First-principles data

We ran r2SCAN+D3(BJ) on a two-dimensional (2D) nanosheet of Sb2SeTe2 (#160) (1L nanosheet) and found that its electron effective mass is 0.12 electron masses. When a two-dimensional (2D) nanosheet of titanium diselenide is calculated with r2SCAN meta-GGA, the electron affinity is 5.60 eV. When the (10-10) surface of CoNi (R-3m) (4.2 Å film) is calculated with PET-OMat-S (machine-learned potential), the surface energy is 2.40 J/m². We ran PET-OMat-S (machine-learned potential) on a B(C) center in Nb2CAl (#166) (1/7 substitution) and found that its substitution energy is 0.29 eV. We ran r2SCAN meta-GGA on a (100)-oriented surface of ordered Ta0.5Nb0.5P (#44) (5.0-Å-thick slab) and found that its work function is 4.65 eV. When a (11-20)-oriented surface of ordered Sc0.5Al0.5N (#160) (9.7-Å-thick slab) is calculated with HSEsol, the calculated band gap is 3.10 eV. When ordered Mg0.25Zn0.75O (#221) is calculated with HSE06 hybrid DFT (remark: doubtful: it includes the strain energy of another functional's geometry), the energy of mixing from ZnO and MgO in the Fm-3m structure is -2.365 meV/atom. When a neutral V(C) center (next to 3 Hf and 3 Zr) in Zr4Hf4C3N5 (#1) (32-site supercell, all Δμ = 0 relative to the elemental phases) is calculated with MACE-MPA-0 (machine-learned potential), the formation energy is 1.92 eV. When a neutral P(Al) center in zinc blende aluminum phosphide (#216) (54 atoms/cell) is calculated with PBE0, the calculated widest gap near the Fermi level is 1.241 eV and the calculated gap between filled and empty levels is 1.056 eV. Experimentally, undoped AlP (F-43m) has a band gap of 2.45 eV (300 K). When Sb substituting for Te in α-GeTe (R3m) (under +1% of biaxial strain in the (0001) plane, 1 in 16) is calculated with DFT (PBEsol), the substitution energy is 0.66 eV. We ran DFT (PBE) on the (11-20) surface of NbMoN2 (P-6m2) (8.7 Å film) and found that its work function is 4.16 eV. We ran DFT (PBE) on a (11-20)-oriented surface of CoRh (#187) (4.0-Å-thick slab) and found that its surface energy is 2.25 J/m².